{"formula": "lead zirconium oxide (PbZrO3)", "sg": "Amm2, no. 38", "xc": "r2SCAN meta-GGA", "density [g/cm³]": 7.84, "energy above competing phases [meV/atom]": 41, "cohesive energy [eV/atom]": 6.11, "experimental value": "PbZrO3 (Pbam): density 8.3 g/cm³"}
{"formula": "K3Fe8F24", "sg": "C2", "xc": "r2SCAN+U+rVV10", "density [g/cm³]": 3.08, "energy above competing phases [meV/atom]": 67}
{"formula": "iron trifluoride (FeF3)", "sg": "P63/mmc, no. 194", "xc": "r2SCAN+U", "density [g/cm³]": 3.25, "experimental value": "FeF3 (hexagonal): density 3.52 g/cm³"}
{"formula": "Li2BaSnSe4 (lithium barium tin selenide)", "sg": "I-42m, no. 121", "xc": "r2SCAN meta-GGA", "density [g/cm³]": 4.45, "energy above competing phases [meV/atom]": -34, "cohesive energy [eV/atom]": 3.69}
{"formula": "K2TcBr6 (potassium technetium bromide)", "sg": "Fm-3m, no. 225", "xc": "r2SCAN meta-GGA", "density [g/cm³]": 3.84, "energy above competing phases [meV/atom]": 7, "cohesive energy [eV/atom]": 3.05}
{"formula": "Na2SrHgP2 (sodium strontium mercury phosphide)", "sg": "Pmc21, no. 26", "xc": "r2SCAN+rVV10", "density [g/cm³]": 4.77, "energy above competing phases [meV/atom]": 11, "cohesive energy [eV/atom]": 2.70}
{"formula": "La2GaAlO6 (lanthanum gallium aluminum oxide)", "sg": "P21/c, no. 14", "xc": "r2SCAN meta-GGA", "density [g/cm³]": 6.88, "energy above competing phases [meV/atom]": 6, "cohesive energy [eV/atom]": 6.42}
{"formula": "LiZnBN2", "sg": "I-4m2, no. 119", "xc": "r2SCAN meta-GGA", "density [g/cm³]": 3.08, "energy above competing phases [meV/atom]": 67, "cohesive energy [eV/atom]": 4.48}
{"formula": "intermetallic Y3FeNi2Al3", "sg": "P-62m, no. 189", "xc": "r2SCAN meta-GGA", "density [g/cm³]": 5.22, "energy above competing phases [meV/atom]": 61, "cohesive energy [eV/atom]": 4.57, "states at Fermi level [per eV per atom]": 0.69}
{"formula": "intermetallic BaLaFe7", "sg": "R-3m, no. 166", "xc": "r2SCAN meta-GGA", "density [g/cm³]": 7.06, "energy above competing phases [meV/atom]": 318, "cohesive energy [eV/atom]": 3.97, "states at Fermi level [per eV per atom]": 0.52}
{"formula": "CsCdBSe3", "sg": "Aem2, no. 39", "xc": "r2SCAN meta-GGA", "density [g/cm³]": 4.28, "energy above competing phases [meV/atom]": 59}
{"formula": "NaLi(BF4)2", "sg": "P-3m1", "xc": "DFT (PBE)", "density [g/cm³]": 2.29, "energy above competing phases [meV/atom]": 20, "cohesive energy [eV/atom]": 4.98}